Computed values

crystal; symmetry; system; method; remark; result
Ca2Cu2Sn; C2/c, #15; (010) facet, thickness t = 5.6 Å; PBEsol; -; density of states within about 0.4 eV of the Fermi energy 0.585 states/eV per atom
Co2AgCu2; P3m1; Li substituting for Ag (site 2 of 2), 25% Li; PBEsol; -; "density of states within about 0.4 eV of the Fermi energy 0.725 states/eV per atom; spin polarization around the Fermi energy -49.15 %; total magnetic moment per cell 12.65 μB; largest atomic spin magnetic moment 1.645 μB"
Ag4Au2Cu; Immm; -; HSE06; -; density of states within about 0.4 eV of the Fermi energy 0.222 states/eV per atom
CrRh2Sn; I4/mmm, #139; neutral Rh_Sn, cell size N_atoms = 32; TM; doubtful: the average over energy may be far from the value at the Fermi level itself, and can even change the other way; density of states within about 0.4 eV of the Fermi energy 0.667 states/eV per atom
YFeGe2; R-3m; -; r2SCAN+rVV10; not the ground state; "density of states within about 0.4 eV of the Fermi energy 0.520 states/eV per atom; spin polarization around the Fermi energy -44.86 %; largest atomic spin magnetic moment 2.244 μB"
TaNb14Mo; P4/mmm, #123; neutral V_Nb (site 2 of 5), cell size N_atoms = 32; vdW-DF3-opt1; -; density of states within about 0.4 eV of the Fermi energy 1.264 states/eV per atom
CoPd5As; P4/mmm, #123; neutral V_Pd (12-fold site), cell size N_atoms = 28; EV93; -; "density of states within about 0.4 eV of the Fermi energy 0.655 states/eV per atom; spin polarization around the Fermi energy -8.61 %; total magnetic moment per cell 0.279 μB; largest atomic spin magnetic moment 2.286 μB"
Ti3Sn; Pm-3m; Ga substituting for Sn, 1 in 8; PBEsol; -; density of states within about 0.4 eV of the Fermi energy 1.423 states/eV per atom
TiMo3S6Se2; Pmm2, #25; -; rVV10; -; density of states within about 0.4 eV of the Fermi energy 0.399 states/eV per atom
TaWMo2Se8; P-6m2, #187; -; PBEsol; -; density of states within about 0.4 eV of the Fermi energy 0.209 states/eV per atom
BaAg3Sn; I4mm, #107; -; PBEsol; -; density of states within about 0.4 eV of the Fermi energy 0.431 states/eV per atom
NbSe2; P63/mmc; As substituting for Nb (site 1 of 2), 1 in 12; HSE06+D3(BJ); -; density of states within about 0.4 eV of the Fermi energy 0.514 states/eV per atom
Zr2Ni12Si7; P-3, #147; Cu_Si (6-fold site), on 1 of 14 sublattice sites; PBEsol; doubtful: the average over energy may be far from the value at the Fermi level itself, and can even change the other way; density of states within about 0.4 eV of the Fermi energy 0.564 states/eV per atom
Hf4TaSe10; P-3m1, #164; Bi_Hf (site 1 of 2), doped with 6.25% bismuth; r2SCAN+D3(BJ); -; density of states within about 0.4 eV of the Fermi energy 0.210 states/eV per atom
Sc2ZnAl3; Pmm2, #25; neutral V_Sc (next to 10 Al, 2 Sc and 2 Zn), cell size N_atoms = 36; BLYP; -; density of states within about 0.4 eV of the Fermi energy 0.558 states/eV per atom
NbAu2; P6/mmm, #191; Co_Au, on 1 of 18 sublattice sites; LDA; -; density of states within about 0.4 eV of the Fermi energy 0.401 states/eV per atom
HfFe4Pt; F-43m, #216; Ti_Hf, on 1 of 4 sublattice sites; rMS-RPBEl; doubtful; "density of states within about 0.4 eV of the Fermi energy 0.833 states/eV per atom; spin polarization around the Fermi energy -28.34 %; total magnetic moment per cell 33.09 μB; largest atomic spin magnetic moment 2.148 μB"
Ti5Si3; P63/mcm; Pb substituting for Ti (8-fold site), 1 in 30; HISS; -; density of states within about 0.4 eV of the Fermi energy 0.401 states/eV per atom
MgTiGa2; P4/mmm, #123; Sn_Mg, on 1 of 8 sublattice sites; PBEsol; -; density of states within about 0.4 eV of the Fermi energy 0.467 states/eV per atom
Gd2C3; I-43d; Ba substituting for Gd, 12.5% Ba; HSEsol; -; "density of states within about 0.4 eV of the Fermi energy 0.299 states/eV per atom; spin polarization around the Fermi energy -12.20 %; total magnetic moment per cell 51.67 μB; largest atomic spin magnetic moment 7.141 μB"
NbRu2Cu; P4/mmm, #123; neutral Ru_Cu, cell size N_atoms = 32; HSE06; -; density of states within about 0.4 eV of the Fermi energy 0.566 states/eV per atom
Cr7Ge; P4/mmm; middle pair; PBEsol; doubtful; "density of states within about 0.4 eV of the Fermi energy 0.710 states/eV per atom; spin polarization around the Fermi energy -8.71 %; total magnetic moment per cell 3.43 μB; largest atomic spin magnetic moment 0.907 μB; pairwise interaction energy ΔE_int (positive = repulsive) 0.113 eV"
Cr7Se8; C2/m, #12; Te_Se (site 1 of 3), on 1 of 16 sublattice sites; r2SCAN; -; "density of states within about 0.4 eV of the Fermi energy 0.470 states/eV per atom; spin polarization around the Fermi energy 9.01 %; total magnetic moment per cell 7.552 μB; largest atomic spin magnetic moment 3.519 μB"
Sn4SO2Se3Te2; Pm, #6; -; r2SCAN+rVV10; -; density of states within about 0.4 eV of the Fermi energy 0.176 states/eV per atom